First-principles data

Within r2SCAN, M'-TaTmO4 is found to have a vib. free energy (50 K) of 68 meV atom⁻¹, a vib. free energy (100 K) of 66 meV atom⁻¹, a vib. free energy (200 K) of 56 meV atom⁻¹, a vib. free energy (298 K) of 39 meV atom⁻¹, a vib. free energy (600 K) of -49 meV atom⁻¹ and a vib. free energy (1000 K) of -220 meV atom⁻¹.
Within r2SCAN, ScRhF6 [R-3] is found to have a vib. free energy (50 K) of 57 meV atom⁻¹, a vib. free energy (100 K) of 55 meV atom⁻¹, a vib. free energy (200 K) of 45 meV atom⁻¹, a vib. free energy (298 K) of 26 meV atom⁻¹, a vib. free energy (600 K) of -70 meV atom⁻¹ and a vib. free energy (1000 K) of -254 meV atom⁻¹.
Within r2SCAN, hexagonal Mn2P is found to have a vib. free energy (50 K) of 44 meV atom⁻¹, a vib. free energy (100 K) of 43 meV atom⁻¹, a vib. free energy (200 K) of 31 meV atom⁻¹, a vib. free energy (298 K) of 10 meV atom⁻¹, a vib. free energy (600 K) of -95 meV atom⁻¹ and a vib. free energy (1000 K) of -294 meV atom⁻¹.
SnIrSe (tin iridium selenide) [No. 14] was studied in r2SCAN, where its vib. free energy (50 K) equals 30 meV atom⁻¹, its vib. free energy (100 K) equals 26 meV atom⁻¹, its vib. free energy (200 K) equals 8 meV atom⁻¹, its vib. free energy (298 K) equals -22 meV atom⁻¹, its vib. free energy (600 K) equals -156 meV atom⁻¹ and its vib. free energy (1000 K) equals -394 meV atom⁻¹.
ZnAu2O4 (zinc gold oxide) [No. 141] was studied in r2SCAN, where its vib. free energy (50 K) equals 62 meV atom⁻¹, its vib. free energy (100 K) equals 59 meV atom⁻¹, its vib. free energy (200 K) equals 46 meV atom⁻¹, its vib. free energy (298 K) equals 25 meV atom⁻¹, its vib. free energy (600 K) equals -75 meV atom⁻¹ and its vib. free energy (1000 K) equals -264 meV atom⁻¹.
Mg8Pt4B (magnesium platinum boride) [No. 227] was studied in r2SCAN, where its vib. free energy (50 K) equals 37 meV atom⁻¹, its vib. free energy (100 K) equals 34 meV atom⁻¹, its vib. free energy (200 K) equals 16 meV atom⁻¹, its vib. free energy (298 K) equals -12 meV atom⁻¹, its vib. free energy (600 K) equals -139 meV atom⁻¹ and its vib. free energy (1000 K) equals -365 meV atom⁻¹.
BaHfN2 (barium hafnium nitride) [No. 129] was studied in r2SCAN, where its vib. free energy (50 K) equals 52 meV atom⁻¹, its vib. free energy (100 K) equals 49 meV atom⁻¹, its vib. free energy (200 K) equals 34 meV atom⁻¹, its vib. free energy (298 K) equals 10 meV atom⁻¹, its vib. free energy (600 K) equals -101 meV atom⁻¹ and its vib. free energy (1000 K) equals -306 meV atom⁻¹.
perovskite MnNaF3 was studied in r²SCAN+U, where its vib. free energy (50 K) equals 42 meV atom⁻¹, its vib. free energy (100 K) equals 39 meV atom⁻¹, its vib. free energy (200 K) equals 25 meV atom⁻¹, its vib. free energy (298 K) equals 0.0 meV atom⁻¹, its vib. free energy (600 K) equals -115 meV atom⁻¹ and its vib. free energy (1000 K) equals -325 meV atom⁻¹.
Within r²SCAN+rVV10, BaCu2Te2 (barium copper telluride) [No. 62] is found to have a vib. free energy (50 K) of 18 meV atom⁻¹, a vib. free energy (100 K) of 10 meV atom⁻¹, a vib. free energy (200 K) of -19 meV atom⁻¹, a vib. free energy (298 K) of -60 meV atom⁻¹, a vib. free energy (600 K) of -231 meV atom⁻¹ and a vib. free energy (1000 K) of -517 meV atom⁻¹.
Ca2SnO4 [Pbam] was studied in r2SCAN, where its vib. free energy (50 K) equals 62 meV atom⁻¹, its vib. free energy (100 K) equals 61 meV atom⁻¹, its vib. free energy (200 K) equals 53 meV atom⁻¹, its vib. free energy (298 K) equals 37 meV atom⁻¹, its vib. free energy (600 K) equals -48 meV atom⁻¹ and its vib. free energy (1000 K) equals -217 meV atom⁻¹.
Cr2F7 (chromium fluoride) [No. 74] was studied in r²SCAN+U, where its vib. free energy (50 K) equals 62 meV atom⁻¹, its vib. free energy (100 K) equals 60 meV atom⁻¹, its vib. free energy (200 K) equals 49 meV atom⁻¹, its vib. free energy (298 K) equals 31 meV atom⁻¹, its vib. free energy (600 K) equals -63 meV atom⁻¹ and its vib. free energy (1000 K) equals -242 meV atom⁻¹.
zircon-type VScO4 [No. 141] was studied in r2SCAN, where its vib. free energy (50 K) equals 74 meV atom⁻¹, its vib. free energy (100 K) equals 73 meV atom⁻¹, its vib. free energy (200 K) equals 65 meV atom⁻¹, its vib. free energy (298 K) equals 49 meV atom⁻¹, its vib. free energy (600 K) equals -32 meV atom⁻¹ and its vib. free energy (1000 K) equals -195 meV atom⁻¹.
pyrope (Al2Mg3Si3O12) was studied in r2SCAN, where its vib. free energy (50 K) equals 90 meV atom⁻¹, its vib. free energy (100 K) equals 89 meV atom⁻¹, its vib. free energy (200 K) equals 84 meV atom⁻¹, its vib. free energy (298 K) equals 73 meV atom⁻¹, its vib. free energy (600 K) equals 9 meV atom⁻¹ and its vib. free energy (1000 K) equals -129 meV atom⁻¹.
Ca2Ru2O7 (calcium ruthenium oxide) [No. 227] was studied in r2SCAN, where its vib. free energy (50 K) equals 64 meV atom⁻¹, its vib. free energy (100 K) equals 63 meV atom⁻¹, its vib. free energy (200 K) equals 55 meV atom⁻¹, its vib. free energy (298 K) equals 39 meV atom⁻¹, its vib. free energy (600 K) equals -47 meV atom⁻¹ and its vib. free energy (1000 K) equals -216 meV atom⁻¹.
Within r2SCAN, Pb2CdTeO6 [C2/c] is found to have a vib. free energy (50 K) of 52 meV atom⁻¹, a vib. free energy (100 K) of 49 meV atom⁻¹, a vib. free energy (200 K) of 33 meV atom⁻¹, a vib. free energy (298 K) of 9 meV atom⁻¹, a vib. free energy (600 K) of -103 meV atom⁻¹ and a vib. free energy (1000 K) of -309 meV atom⁻¹.
Within r²SCAN+U, Ni(VO)2(PO4)2·4H2O [No. 87] is found to have a vib. free energy (50 K) of 156 meV atom⁻¹, a vib. free energy (100 K) of 155 meV atom⁻¹, a vib. free energy (200 K) of 149 meV atom⁻¹, a vib. free energy (298 K) of 138 meV atom⁻¹, a vib. free energy (600 K) of 77 meV atom⁻¹ and a vib. free energy (1000 K) of -49 meV atom⁻¹.
YAgTeSe [P21] was studied in r²SCAN+rVV10, where its vib. free energy (50 K) equals 19 meV atom⁻¹, its vib. free energy (100 K) equals 12 meV atom⁻¹, its vib. free energy (200 K) equals -17 meV atom⁻¹, its vib. free energy (298 K) equals -57 meV atom⁻¹, its vib. free energy (600 K) equals -226 meV atom⁻¹ and its vib. free energy (1000 K) equals -509 meV atom⁻¹.
Within r2SCAN, Tl2B12H12 [Fm-3] is found to have a vib. free energy (50 K) of 178 meV atom⁻¹, a vib. free energy (100 K) of 176 meV atom⁻¹, a vib. free energy (200 K) of 169 meV atom⁻¹, a vib. free energy (298 K) of 159 meV atom⁻¹, a vib. free energy (600 K) of 110 meV atom⁻¹ and a vib. free energy (1000 K) of 4 meV atom⁻¹.
CsRb2PdF5 [P4/mbm] was studied in r2SCAN, where its vib. free energy (50 K) equals 33 meV atom⁻¹, its vib. free energy (100 K) equals 27 meV atom⁻¹, its vib. free energy (200 K) equals 3 meV atom⁻¹, its vib. free energy (298 K) equals -30 meV atom⁻¹, its vib. free energy (600 K) equals -176 meV atom⁻¹ and its vib. free energy (1000 K) equals -427 meV atom⁻¹.
Fe3B2O6 [No. 58] was studied in r²SCAN+U, where its vib. free energy (50 K) equals 89 meV atom⁻¹, its vib. free energy (100 K) equals 88 meV atom⁻¹, its vib. free energy (200 K) equals 81 meV atom⁻¹, its vib. free energy (298 K) equals 67 meV atom⁻¹, its vib. free energy (600 K) equals -7 meV atom⁻¹ and its vib. free energy (1000 K) equals -157 meV atom⁻¹.
FeAs4 (iron arsenide) [No. 12] was studied in r2SCAN, where its vib. free energy (50 K) equals 38 meV atom⁻¹, its vib. free energy (100 K) equals 36 meV atom⁻¹, its vib. free energy (200 K) equals 22 meV atom⁻¹, its vib. free energy (298 K) equals -2 meV atom⁻¹, its vib. free energy (600 K) equals -118 meV atom⁻¹ and its vib. free energy (1000 K) equals -330 meV atom⁻¹.
Within r2SCAN, PdSO4 [No. 84] is found to have a vib. free energy (50 K) of 93 meV atom⁻¹, a vib. free energy (100 K) of 92 meV atom⁻¹, a vib. free energy (200 K) of 83 meV atom⁻¹, a vib. free energy (298 K) of 69 meV atom⁻¹, a vib. free energy (600 K) of -6 meV atom⁻¹ and a vib. free energy (1000 K) of -156 meV atom⁻¹.
TiDyO3Cl [No. 12] was studied in r2SCAN, where its vib. free energy (50 K) equals 60 meV atom⁻¹, its vib. free energy (100 K) equals 58 meV atom⁻¹, its vib. free energy (200 K) equals 47 meV atom⁻¹, its vib. free energy (298 K) equals 28 meV atom⁻¹, its vib. free energy (600 K) equals -68 meV atom⁻¹ and its vib. free energy (1000 K) equals -250 meV atom⁻¹.
K2MgF4 (potassium magnesium fluoride) [No. 139] was studied in r2SCAN, where its vib. free energy (50 K) equals 44 meV atom⁻¹, its vib. free energy (100 K) equals 42 meV atom⁻¹, its vib. free energy (200 K) equals 28 meV atom⁻¹, its vib. free energy (298 K) equals 5 meV atom⁻¹, its vib. free energy (600 K) equals -105 meV atom⁻¹ and its vib. free energy (1000 K) equals -311 meV atom⁻¹.